Computed values

HSE06 predicts that InAl3PAsSb2 [Cm] (remark: doubtful: it includes the strain energy of another functional's geometry) has a ΔE_mix vs. I-42m In4PAsSb2 and I-42m Al4PAsSb2 of 2.723 meV/atom.